First-principles data

Q: What does r2SCAN give for the (110) facet of Fe3NiSi in P213?
A: The WF is 4.58 eV.

Task: estimate the r²SCAN+rVV10 result for the (010) facet of HfNSc2 in Immm.
Answer: WF 3.02 eV

Q: What does r2SCAN give for the (01-18) facet of FeRh4Si2 in R-3m?
A: The WF is 4.73 eV.

Q: What does r2SCAN give for the (10-10) facet of Mg3O6Ru in R-3?
A: The WF is 5.95 eV.

Task: estimate the r2SCAN result for the (11-20) surface of Ti2Ni3Ge in P63/mmc.
Answer: WF 4.44 eV

Task: estimate the RPBE result for the (10-11) facet of B2Co3Y in P6/mmm (non-spin-polarized).
Answer: WF 3.79 eV

Task: estimate the r2SCAN result for the (100) facet of Fe4Pt in I4/m.
Answer: WF 4.24 eV

Task: estimate the r2SCAN result for the (211) facet of Rh2SbSc in Fm-3m.
Answer: WF 3.95 eV

Task: estimate the RPBE result for the (211) facet of BiIn3Se2 in I4/mmm.
Answer: WF 4.13 eV

Q: What does r2SCAN give for the (021) facet of CaLa8O24Sc7 in P-1?
A: The WF is 5.84 eV.

Task: estimate the r²SCAN+rVV10 result for the (10-14) surface of Ta5W2 in R-3m.
Answer: WF 4.19 eV

Task: estimate the r2SCAN result for the (111) facet of OSc3Zn in Pm-3m.
Answer: WF 4.14 eV